DFT results

Measurements on PbF2 (CaF2 type, Fm-3m) find a band gap of 5.0 eV (approximate). alpha-PbF2 (Pnma) was studied in HSE06@PBE, where its calculated energy band gap equals 5.5 eV.

Li2CdSiO4 (C2/m) (-2.4% biaxial strain in the (001) plane) was studied in PBEsol, where its calculated energy band gap equals 2.2 eV.